Relaxed structures from a DFT study of Co (P63/mmc); under a constant hydrostatic pressure of 4 GPa, in shear on (0001) along [1-100]

They can include metastable forms, forms that only their symmetry keeps from distorting, and reference structures, such as a clean host or a free molecule. Many lattices were held, and may come from another functional.

The crystal (Co, net moment 3.1 μB), relaxed in PBEsol with its shear strain held at 1.4% and its other strains free, under a hydrostatic pressure of 4 GPa:
{"group": "C2/m", "cell": {"a": 4.234, "b": 2.445, "c": 3.949, "beta": 90.8}, "sites": [["Co", "4i", 0.1668, 0.5, 0.25]]}

The crystal (Co, net moment 3.1 μB), relaxed in PBEsol with its shear strain held at 3.5% and its other strains free, under a hydrostatic pressure of 4 GPa:
{"group": "C2/m", "cell": {"a": 4.231, "b": 2.447, "c": 3.954, "beta": 92.0}, "sites": [["Co", "4i", 0.1676, 0.5, 0.2499]]}

The crystal (Co, net moment 3.1 μB), relaxed in PBEsol with its shear strain held at 7% and its other strains free, under a hydrostatic pressure of 4 GPa:
{"group": "C2/m", "cell": {"a": 4.216, "b": 2.454, "c": 3.97, "beta": 93.99}, "sites": [["Co", "4i", 0.1712, 0.5, 0.2494]]}

The crystal (Co, net moment 3.1 μB), relaxed in PBEsol with its shear strain held at 10.5% and its other strains free, under a hydrostatic pressure of 4 GPa:
{"group": "C2/m", "cell": {"a": 4.187, "b": 2.471, "c": 3.994, "beta": 95.96}, "sites": [["Co", "4i", 0.1804, 0.5, 0.2474]]}

The crystal (Co, net moment 3.2 μB), relaxed in PBEsol with its shear strain held at 14% and its other strains free, under a hydrostatic pressure of 4 GPa:
{"group": "C2/m", "cell": {"a": 4.141, "b": 2.508, "c": 4.008, "beta": 97.93}, "sites": [["Co", "4i", 0.1974, 0.5, 0.2457]]}

The crystal (Co, net moment 3.1 μB), relaxed in PBEsol with its shear strain held at 8.75% and its other strains free, under a hydrostatic pressure of 4 GPa:
{"group": "C2/m", "cell": {"a": 4.204, "b": 2.46, "c": 3.981, "beta": 94.98}, "sites": [["Co", "4i", 0.1748, 0.5, 0.2485]]}

The crystal (Co, net moment 3.1 μB), relaxed in PBEsol with its shear strain held at 9.49% and its other strains free, under a hydrostatic pressure of 4 GPa:
{"group": "C2/m", "cell": {"a": 4.198, "b": 2.464, "c": 3.987, "beta": 95.39}, "sites": [["Co", "4i", 0.1769, 0.5, 0.2481]]}

The crystal (Co, net moment 3.5 μB), relaxed in r2SCAN with its shear strain held at 1.4% and its other strains free, under a hydrostatic pressure of 4 GPa:
{"group": "C2/m", "cell": {"a": 4.248, "b": 2.459, "c": 4.009, "beta": 90.8}, "sites": [["Co", "4i", 0.1689, 0.5, 0.2438]]}

The crystal (Co, net moment 3.5 μB), relaxed in r2SCAN with its shear strain held at 3.5% and its other strains free, under a hydrostatic pressure of 4 GPa:
{"group": "C2/m", "cell": {"a": 4.239, "b": 2.466, "c": 4.013, "beta": 91.99}, "sites": [["Co", "4i", 0.1726, 0.5, 0.2437]]}

The crystal (Co, net moment 3.5 μB), relaxed in r2SCAN with its shear strain held at 7% and its other strains free, under a hydrostatic pressure of 4 GPa:
{"group": "C2/m", "cell": {"a": 4.221, "b": 2.479, "c": 4.024, "beta": 93.98}, "sites": [["Co", "4i", 0.1795, 0.5, 0.2434]]}

The crystal (Co, net moment 3.5 μB), relaxed in r2SCAN with its shear strain held at 5.25% and its other strains free, under a hydrostatic pressure of 4 GPa:
{"group": "C2/m", "cell": {"a": 4.23, "b": 2.472, "c": 4.017, "beta": 92.99}, "sites": [["Co", "4i", 0.1759, 0.5, 0.2435]]}

The crystal (Co, net moment 3.5 μB), relaxed in r2SCAN with its shear strain held at 6.12% and its other strains free, under a hydrostatic pressure of 4 GPa:
{"group": "C2/m", "cell": {"a": 4.226, "b": 2.475, "c": 4.021, "beta": 93.48}, "sites": [["Co", "4i", 0.1777, 0.5, 0.2434]]}

The crystal (Co, net moment 3.5 μB), relaxed in r2SCAN with its shear strain held at 9.19% and its other strains free, under a hydrostatic pressure of 4 GPa:
{"group": "C2/m", "cell": {"a": 4.204, "b": 2.492, "c": 4.031, "beta": 95.22}, "sites": [["Co", "4i", 0.1854, 0.5, 0.2434]]}

The crystal (Co, net moment 3.5 μB), relaxed in r2SCAN with its shear strain held at 7.65% and its other strains free, under a hydrostatic pressure of 4 GPa:
{"group": "C2/m", "cell": {"a": 4.218, "b": 2.481, "c": 4.027, "beta": 94.35}, "sites": [["Co", "4i", 0.1809, 0.5, 0.2433]]}

The crystal (Co, net moment 3.5 μB), relaxed in r2SCAN with its shear strain held at 8.75% and its other strains free, under a hydrostatic pressure of 4 GPa:
{"group": "C2/m", "cell": {"a": 4.208, "b": 2.489, "c": 4.03, "beta": 94.97}, "sites": [["Co", "4i", 0.184, 0.5, 0.2433]]}

The crystal (Co, net moment 3.5 μB), relaxed in r2SCAN with its shear strain held at 8.29% and its other strains free, under a hydrostatic pressure of 4 GPa:
{"group": "C2/m", "cell": {"a": 4.213, "b": 2.485, "c": 4.029, "beta": 94.71}, "sites": [["Co", "4i", 0.1826, 0.5, 0.7433]]}

The crystal (Co, net moment 3.2 μB), relaxed in RPBE with its shear strain held at 1.4% and its other strains free, under a hydrostatic pressure of 4 GPa:
{"group": "C2/m", "cell": {"a": 4.33, "b": 2.501, "c": 4.045, "beta": 90.8}, "sites": [["Co", "4i", 0.1668, 0.5, 0.75]]}

The crystal (Co, net moment 3.2 μB), relaxed in RPBE with its shear strain held at 3.5% and its other strains free, under a hydrostatic pressure of 4 GPa:
{"group": "C2/m", "cell": {"a": 4.326, "b": 2.503, "c": 4.05, "beta": 92.0}, "sites": [["Co", "4i", 0.1677, 0.5, 0.7499]]}

The crystal (Co, net moment 3.3 μB), relaxed in RPBE with its shear strain held at 7% and its other strains free, under a hydrostatic pressure of 4 GPa:
{"group": "C2/m", "cell": {"a": 4.306, "b": 2.512, "c": 4.067, "beta": 93.99}, "sites": [["Co", "4i", 0.1726, 0.5, 0.7488]]}

The crystal (Co, net moment 3.3 μB), relaxed in RPBE with its shear strain held at 10.5% and its other strains free, under a hydrostatic pressure of 4 GPa:
{"group": "C2/m", "cell": {"a": 4.269, "b": 2.539, "c": 4.086, "beta": 95.96}, "sites": [["Co", "4i", 0.1849, 0.5, 0.746]]}

The crystal (Co, net moment 3.3 μB), relaxed in RPBE with its shear strain held at 5.25% and its other strains free, under a hydrostatic pressure of 4 GPa:
{"group": "C2/m", "cell": {"a": 4.319, "b": 2.506, "c": 4.057, "beta": 93.0}, "sites": [["Co", "4i", 0.1693, 0.5, 0.2496]]}

The crystal (Co, net moment 3.3 μB), relaxed in RPBE with its shear strain held at 6.12% and its other strains free, under a hydrostatic pressure of 4 GPa:
{"group": "C2/m", "cell": {"a": 4.313, "b": 2.509, "c": 4.062, "beta": 93.49}, "sites": [["Co", "4i", 0.1708, 0.5, 0.7492]]}

The crystal (Co, net moment 3.3 μB), relaxed in RPBE with its shear strain held at 9.63% and its other strains free, under a hydrostatic pressure of 4 GPa:
{"group": "C2/m", "cell": {"a": 4.28, "b": 2.53, "c": 4.083, "beta": 95.47}, "sites": [["Co", "4i", 0.1812, 0.5, 0.7466]]}

The crystal (Co, net moment 3.3 μB), relaxed in RPBE with its shear strain held at 8.75% and its other strains free, under a hydrostatic pressure of 4 GPa:
{"group": "C2/m", "cell": {"a": 4.29, "b": 2.523, "c": 4.078, "beta": 94.98}, "sites": [["Co", "4i", 0.178, 0.5, 0.7473]]}

The crystal (Co, net moment 3.3 μB), relaxed in RPBE with its shear strain held at 7.88% and its other strains free, under a hydrostatic pressure of 4 GPa:
{"group": "C2/m", "cell": {"a": 4.298, "b": 2.517, "c": 4.073, "beta": 94.49}, "sites": [["Co", "4i", 0.1752, 0.5, 0.748]]}
